Within WC, tetragonal MgInSnAs (space group P4mm) (remark: doubtful: it includes the strain energy of another functional's geometry) is found to have a formation enthalpy of -0.11 eV per atom.
ThFe2Si2 (space group I4/mmm) was studied in DFT-PBEsol, where its formation enthalpy equals -0.78 eV per atom.
Within HSE06+D3(BJ), C6H8N2O4 (space group P21/c) is found to have a formation enthalpy of -0.45 eV per atom.
Within DFT-r2SCAN, orthorhombic VCr₂AlB₄ (space group Pmmm) is found to have a formation enthalpy of -0.55 eV per atom.
Within r2SCAN+SOC, tetragonal PtPdZnGa (space group P4mm) is found to have a formation enthalpy of -0.57 eV per atom.
Within DFT-PBEsol, Ba3SnS4 (space group Pmm2) is found to have a formation enthalpy of -1.71 eV per atom.
Lu3BiO6 (space group R-3) was studied in r2SCAN-L (remark: doubtful: it includes the strain energy of another functional's geometry), where its formation enthalpy equals -3.05 eV per atom.
hexagonal Ir₂B₃ (space group P6₃/mmc) was studied in r2SCAN+rVV10, where its formation enthalpy equals -0.14 eV per atom.
φ-AgIn₂ (space group I4/mcm) was studied in DFT (LDA) (remark: doubtful: it includes the strain energy of another functional's geometry), where its formation enthalpy equals -0.05 eV per atom.
trigonal In₄Ga₂Se₅S (space group P3m1) was studied in PET-MAD-S 1.6+D3(BJ) (machine-learned potential), where its formation enthalpy equals -0.67 eV per atom.
Within DFT-HSE06, tetragonal ordered InAs₀.₂₅Sb₀.₇₅ (space group I4̄2m) is found to have a formation enthalpy of -0.25 eV per atom.
Within DFT (LDA), rhombohedral LaTlSe₂ (space group R3̄m) is found to have a formation enthalpy of -1.37 eV per atom.
orthorhombic Ba₃Co (space group Cmmm) was studied in DFT-r2SCAN, where its formation enthalpy equals 0.40 eV per atom.
Within DFT-PBEsol, cubic perovskite cesium magnesium fluoride (starting from the Pm-3m structure) is found to have a formation enthalpy of -3.21 eV per atom.
CrMn2Pt (space group Fm-3m) was studied in vdW-DF-C09 (remark: doubtful: it includes the strain energy of another functional's geometry), where its formation enthalpy equals 0.11 eV per atom.
Within DFT-PBEsol, Mn2CoPt2Ni3 (space group Amm2) is found to have a formation enthalpy of -0.14 eV per atom.